Computed values

According to r²SCAN+rVV10, Cs2Tb2NpSe6 (space group C2/m) has a magnitude of the Np spin magnetic moment with spin-orbit coupling, excluding 4f moments of 2.88 Bohr magnetons.
According to r²SCAN+rVV10, monoclinic Tl$_{3}$Nd$_{2}$NpS$_{6}$ (space group C2/m) has a magnitude of the Np spin magnetic moment with spin-orbit coupling, excluding 4f moments of 3.45 Bohr magnetons.
At the r2SCAN level, monoclinic Ca3Sm2PuN6 (space group C2/m) shows a magnitude of the Pu spin magnetic moment with spin-orbit coupling, excluding 4f moments of 2.08 Bohr magnetons and a total spin magnetization (SOC included, 4f moments excluded) of 1.90 μB per formula unit.